First-principles data

Formula	Symmetry	Case	Theory	Remark	Ga 2p binding energy minus that of gallium substituting for hafnium in charge state -1 [eV]
HfZrO4	Pc	Ga on Hf's site next to Sr on Hf's site, polar orthorhombic phase, Hf and Zr in alternate (001) planes, charge -3, atom: Ga with 5 O at 1.89 to 2.28 Å, part of the defect	PBEsol ΔSCF on r2SCAN geometries	such values missed their lab check, which had only other elements	-0.22